Calculated properties

| crystal | symmetry | case | functional | remark | result |
|---|---|---|---|---|---|
| AgCd2InS4 | I-42m | Ti substitutional on In (TiIn), 1 in 5 | MACE-MPA-0 (machine-learned potential) | - | substitutional energy -1.41 eV |
| strontium iron niobate | P2_1/c | - | GGA-PBEsol | not the ground state | cell volume per atom 12.3 Å³/atom |
| CoCu2Al8 | C2/m | - | r²SCAN | - | shortest nearest-neighbor distance 2.363 Å |
| LaAl3O6 | C2/c | - | HISS | - | calculated smallest valence-to-conduction band gap at the same k-point 6.708 eV |